{"formula": "CdSe(0001) with a Ni2In3 overlayer", "xc": "r2SCAN with HSE06 band edges", "remark": "this method failed its lab check", "n-type Schottky barrier height [eV]": 0.20, "p-type Schottky barrier height [eV]": 1.22}
{"formula": "cubic CuI(110)/monoclinic As2Se3(010) stack", "xc": "r2SCAN+rVV10", "ideal work of separation [J/m²]": 0.31, "shortest interfacial contact distance [Å]": 2.39, "dipole-induced potential shift at the interface [eV]": 0.43}
{"formula": "InP(110) with a PtGa2 overlayer", "xc": "r2SCAN with HSE06 band edges", "remark": "this method failed a lab check: a barrier's change between two contacts on one III–V crystal; this method failed a lab check: a barrier's change between two nitrides or other such compounds on Si or Ge", "n-type Schottky barrier height [eV]": 0.34, "p-type Schottky barrier height [eV]": 1.00}
{"formula": "Ta3N5(011) (pseudobrookite type) covered by CuPd(110)", "xc": "r2SCAN+rVV10", "remark": "this method failed its lab check", "ideal work of separation [J/m²]": 1.76, "adhesion work (no more than twice the surface energy of the metal) [J/m²]": 1.76, "Young contact angle θ_Y [deg]": 96}
{"formula": "cubic NiO(100)/orthorhombic SrSnO3(010) heterojunction", "xc": "r2SCAN+rVV10 with HSE06 band edges", "valence-band offset (NiO minus SrSnO3) [eV]": 1.06, "conduction-band offset (NiO minus SrSnO3) [eV]": 2.11}
{"formula": "LaScO3(001) (orthorhombic perovskite type) covered by Mo(110)", "xc": "r2SCAN+rVV10", "remark": "this method failed a lab check: a work of adhesion's change between two substrates", "ideal work of separation [J/m²]": 1.96, "adhesion work (no more than twice the surface energy of the metal) [J/m²]": 1.96, "Young contact angle θ_Y [deg]": 115}
{"formula": "AlF3(10−10) (rhombohedral trifluoride type) covered by NiAl(110)", "xc": "r2SCAN+rVV10 with HSE06 band edges", "n-type Schottky barrier height [eV]": 2.29}
{"formula": "tetragonal AuBr(001)/tetragonal InGaAs2(001) [zincblende (100)] heterojunction", "xc": "r2SCAN+rVV10 with HSE06 band edges", "valence-band offset (AuBr minus InGaAs2) [eV]": -1.41, "conduction-band offset (AuBr minus InGaAs2) [eV]": 0.54}